Calculations on La2GeCl2 in C2/m, #12 with r2SCAN+rVV10 yield a max. plasma freq. of 3.34 eV and a ratio of the largest to the intermediate principal plasma frequency of 3.2.
With r2SCAN+rVV10, we obtain for LaSiH in Cmcm, #63 a max. plasma freq. of 3.01 eV and a ratio of the largest to the intermediate principal plasma frequency of 1.2.
Calculations on ScZr in Pmma with r2SCAN+rVV10 yield a max. plasma freq. of 3.67 eV and a ratio of the largest to the intermediate principal plasma frequency of 1.2.
With r2SCAN+rVV10, we obtain for Ba3CN3 in P63/m a max. plasma freq. of 2.00 eV and a ratio of the largest to the intermediate principal plasma frequency of 5.4.
Calculations on BaGe4Si2 in Cmcm, #63 with r2SCAN+rVV10 yield a max. plasma freq. of 7.64 eV and a ratio of the largest to the intermediate principal plasma frequency of 4.1.
Calculations on Y3CI4 in P21/m, #11 with r2SCAN+rVV10 yield a max. plasma freq. of 2.76 eV and a ratio of the largest to the intermediate principal plasma frequency of 5.3.
With r2SCAN+rVV10, we obtain for NdCo2Ru2B4 in P-4, #81 a max. plasma freq. of 2.66 eV and a ratio of the largest to the intermediate principal plasma frequency of 2.3.
With r2SCAN+rVV10, we obtain for Ca2ZnN in Cmcm, #63 a max. plasma freq. of 4.00 eV and a ratio of the largest to the intermediate principal plasma frequency of 1.2.
Calculations on Zr5NiAl2 in I4/mcm, #140 with r2SCAN+rVV10 yield a max. plasma freq. of 3.31 eV and a ratio of the largest to the intermediate principal plasma frequency of 1.5.
Calculations on LaPtH4 in Immm, #71 with r2SCAN+rVV10 yield a max. plasma freq. of 4.20 eV and a ratio of the largest to the intermediate principal plasma frequency of 1.4.
With r2SCAN+rVV10, we obtain for KCu4S3 in Cmcm a max. plasma freq. of 3.57 eV and a ratio of the largest to the intermediate principal plasma frequency of 3.1.
With r2SCAN+rVV10, we obtain for Cs6InPb8 in R-3 a max. plasma freq. of 3.83 eV and a ratio of the largest to the intermediate principal plasma frequency of 8.0.
With r2SCAN+rVV10, we obtain for K2BaNi2P2 in C2/m, #12 a max. plasma freq. of 3.98 eV and a ratio of the largest to the intermediate principal plasma frequency of 3.9.